{"formula": "gas-phase dissociation i-Si4H10⁺ → SiH(SiH3)2⁺ + SiH3", "xc": "ωB97M-V//ωB97X-D3(BJ)", "remark": "not checked against measurements", "dissociation energy at 0 K [eV]": 1.51}
{"formula": "gas-phase fragmentation of the NiOI⁻ anion to NiO⁻ and atomic iodine", "xc": "ωB97M-V//ωB97X-D3(BJ)", "remark": "not checked against measurements; a ground state's spin is unsure", "dissociation energy at 0 K [eV]": 4.31}
{"formula": "gas-phase dissociation CH2=CHCN⁻ → CHCHCN⁻ + H", "case": "parent molecule: acrylonitrile", "xc": "ωB97M-V//ωB97X-D3(BJ)", "remark": "not checked against measurements; more diffuse functions might bind the anion more; the ion is at best metastable; a dipole-bound anion wouldn't show in this basis", "dissociation energy at 0 K [eV]": 2.87}
{"formula": "gas-phase dissociation nOctSH⁺ → CH3CH2CH2CH2CH2CH2CH2CHSH⁺ + H", "case": "parent molecule: 1-octanethiol", "xc": "ωB97M-V//ωB97X-D3(BJ)", "remark": "not checked against measurements", "dissociation energy at 0 K [eV]": 1.87}
{"formula": "gas-phase dissociation V(O)Me3⁺ (rearranged) → VMe3 + O⁺", "xc": "ωB97M-V//ωB97X-D3(BJ)", "remark": "not checked against measurements; unsure, as CCSD(T) disagrees", "dissociation energy at 0 K [eV]": 12.69}
{"formula": "formation of the H⁺ fragment ion from gaseous CF3COOH⁺ by neutral loss of CF3CO2", "case": "parent molecule: trifluoroacetic acid", "xc": "ωB97M-V//ωB97X-D3(BJ)", "remark": "not checked against measurements", "dissociation energy at 0 K [eV]": 6.91}
{"formula": "gas-phase dissociation InMe(OMe)⁺ → InMe + OCH3⁺ (rearranged)", "xc": "ωB97M-V//ωB97X-D3(BJ)", "remark": "not checked against measurements", "dissociation energy at 0 K [eV]": 2.40}
{"formula": "gas-phase dissociation SbH2(OEt)⁻ → SbH2 + OEt⁻", "xc": "ωB97M-V//ωB97X-D3(BJ)", "remark": "not checked against measurements", "dissociation energy at 0 K [eV]": 1.16}
{"formula": "gas-phase dissociation SnH3(OiPr)⁺ → SnH2(OiPr) + H⁺", "xc": "ωB97M-V//ωB97X-D3(BJ)", "remark": "not checked against measurements", "dissociation energy at 0 K [eV]": 7.70}
{"formula": "the gas-phase dissociation TiCpF2⁺ → TiF2⁺ + Cp", "xc": "ωB97M-V//ωB97X-D3(BJ)", "remark": "not checked against measurements", "dissociation energy at 0 K [eV]": 4.12}
{"formula": "gas-phase fragmentation of the GeH2⁻ anion to GeH⁻ and atomic hydrogen", "xc": "ωB97M-V//ωB97X-D3(BJ)", "remark": "not checked against measurements", "dissociation energy at 0 K [eV]": 2.85}
{"formula": "gas-phase fragmentation of the ZrH2⁻ anion to ZrH⁻ and atomic hydrogen", "xc": "ωB97M-V//ωB97X-D3(BJ)", "remark": "not checked against measurements", "dissociation energy at 0 K [eV]": 3.00}